Computed values

PbGe2SeTe2 [P3m1]
functional: rVV10
bulk modulus: 34 GPa

IrAsTe [Pmn21], -2% biaxial strain in the (100) plane
functional: r²SCAN
volume: 20.1 Å³/atom